Formula & Theory & Remark & Result & measured \\
\hline
rhombohedral YOF(0001) on a rhombohedral Sr₂NBr(0001) substrate & r2SCAN+rVV10 & - & interface separation energy 0.248 J/m^2; minimum interfacial distance 3.16 angstrom; interface dipole barrier 0.163 eV & - \\
tetragonal SrO₂(001) on an inverse perovskite K₃AuO(110) substrate, lattice match 2 & r2SCAN+rVV10 & - & interface separation energy 0.258 J/m^2; minimum interfacial distance 2.51 angstrom; interface dipole barrier 0.807 eV & - \\
cubic BP(111)B on an orthorhombic BaCO₃(001) substrate & r2SCAN+rVV10 & - & interface separation energy 0.652 J/m^2; minimum interfacial distance 1.41 angstrom; interface dipole barrier 2.61 eV & - \\
cubic Pd₁₆S₇(110) on a fcc Cu(110) substrate & r2SCAN+rVV10 & - & interface separation energy 3.17 J/m^2; minimum interfacial distance 2.20 angstrom; work function of Pd₁₆S₇ minus that of Cu 0.370 eV & - \\
monoclinic Nb₂Se(001) on a cubic ZrC(100) substrate, lattice match 2 & r2SCAN+rVV10 & - & interface separation energy 1.66 J/m^2; minimum interfacial distance 2.12 angstrom; work function of Nb₂Se minus that of ZrC -0.355 eV & - \\
orthorhombic BaZnOS(010) on an orthorhombic perovskite BaTiO₃(100) substrate & r2SCAN+rVV10 & - & interface separation energy 0.620 J/m^2; minimum interfacial distance 2.60 angstrom; interface dipole barrier -0.382 eV & - \\
In(101) bonded to Al₂O₃(112̄0) (corundum structure) & r2SCAN+rVV10 & this method failed a lab check: a work of adhesion's change between two substrates & work of interfacial separation per unit area 0.560 J/m^2; work of adhesion Wad (at most 2γ_metal) 0.557 J/m^2; θc 85.5 degrees & In on Al2O3: work of adhesion = 0.245 J/m² (liquid metal, sessile drop) \\
P4/nmm InBi(001) on P63/mmc CrSb(0001) & r2SCAN+rVV10 & - & interface separation energy 1.57 J/m^2; minimum interfacial distance 2.70 angstrom; work function of InBi minus that of CrSb 1.15 eV & - \\
hexagonal YSi₂(112̄0) on a SnSe(100) [Pnma] substrate & r2SCAN+rVV10 & this method failed a lab check: work of separation & interface separation energy 0.613 J/m^2 & - \\
face-centered cubic Au(110) on a rhombohedral KYS₂(101̄4) substrate & r2SCAN+rVV10 & this method failed a lab check: work of separation & interface separation energy 1.10 J/m^2 & - \\
tetragonal ThOS(001) on a cubic SrTiO₃(100) substrate & r2SCAN+rVV10 & - & interface separation energy 0.806 J/m^2; minimum interfacial distance 2.64 angstrom; interface dipole barrier -0.723 eV & - \\
A15 W(111) on a hexagonal LaCu₂(0001) substrate & r2SCAN+rVV10 & - & interface separation energy 4.76 J/m^2; minimum interfacial distance 2.52 angstrom; work function of W minus that of LaCu₂ 0.0723 eV & - \\
tetragonal CaMoO₄(001) on an orthorhombic Sb₂S₃(100) substrate & r2SCAN+rVV10 & - & interface separation energy 0.260 J/m^2; minimum interfacial distance 2.69 angstrom; interface dipole barrier 0.192 eV & - \\
Os(0001) bonded to CaWO₄(112) (scheelite structure) & r2SCAN+rVV10 & this method failed a lab check: a work of adhesion's change between two substrates & work of interfacial separation per unit area 0.900 J/m^2; work of adhesion Wad (at most 2γ_metal) 0.905 J/m^2; θc 139 degrees & - \\
scheelite-type CaWO₄(001) on a hexagonal Li₃P(0001) substrate & r2SCAN+rVV10 & - & interface separation energy 0.663 J/m^2; minimum interfacial distance 1.88 angstrom; interface dipole barrier 0.471 eV & - \\
Sn(100) on Li2O(111) (antifluorite structure) & r2SCAN+rVV10 & this method failed a lab check: a work of adhesion's change between two substrates & work of interfacial separation per unit area 0.410 J/m^2; work of adhesion Wad (at most 2γ_metal) 0.406 J/m^2; θc 108 degrees & - \\
rhombohedral KSmS₂(101̄4) on a cubic Si(110) substrate, lattice match 2 & r2SCAN+rVV10 & - & interface separation energy 0.784 J/m^2; minimum interfacial distance 2.25 angstrom; interface dipole barrier -1.90 eV & - \\
face-centered cubic Rh(111) on a tetragonal AlInAs₂(100) [zincblende (110)] substrate, lattice match 4 & r2SCAN+rVV10 & this method failed a lab check: work of separation & interface separation energy 2.89 J/m^2 & - \\
tetragonal BiOBr(001) on a B3 BeTe(110) substrate, lattice match 2 & r2SCAN+rVV10 & - & interface separation energy 0.213 J/m^2; minimum interfacial distance 3.75 angstrom; interface dipole barrier 0.00375 eV & - \\
cubic TiIr₃(110) on a γ-Ca₂GeO₄(010) substrate & r2SCAN+rVV10 & this method failed a lab check: work of separation & interface separation energy 1.63 J/m^2 & - \\
cubic RuAl(100) on an orthorhombic LaOS(201) substrate & r2SCAN+rVV10 & this method failed a lab check: work of separation & interface separation energy 2.49 J/m^2 & - \\
orthorhombic Pd₃Te₂(010) on a body-centered cubic W(110) substrate & r2SCAN+rVV10 & - & interface separation energy 3.29 J/m^2; minimum interfacial distance 2.57 angstrom; work function of Pd₃Te₂ minus that of W -0.134 eV & - \\
Fm-3m Ir(100) on Pbca PdS2(001) & r2SCAN+rVV10 & this method failed a lab check: work of separation & interface separation energy 2.25 J/m^2 & - \\
tetragonal MgF₂(101) on a wurtzite-derived Mg₂PN₃(100) substrate & r2SCAN+rVV10 & - & interface separation energy 1.80 J/m^2; minimum interfacial distance 1.93 angstrom; interface dipole barrier 1.51 eV & - \\